Calculated properties

elementary step SiH(CH₃)₃* → SiH(CH₃)₂* + CH₃* on Ir(111) at an F precoverage of 11.6 nm⁻², simulation cell of 1.03 nm² in the surface plane
functional: rev-vdW-DF2
remark: this method missed its lab check on clean surfaces' barriers; only an estimate, as no saddle converged; the clean surface's value is doubtful; it binds differently on the clean surface
TS energy shift, covered minus clean surface, gas-referenced: -2.24 eV

the reaction Mo((CH3)3CN)2(N(CH3)2)2* → Mo((CH3)3CN)(N(CH3)2)2* + (CH3)3CN* on Mo(110) precovered with 5.7 CH3 per nm², 1.75 nm² cell
functional: r2SCAN+rVV10//rev-vdW-DF2
remark: the same calculation in rev-vdW-DF2 missed its lab check on clean surfaces' barriers; getting through the layer probably has a higher barrier; it binds differently on the clean surface
TS energy shift, covered minus clean surface, gas-referenced: 4.27 eV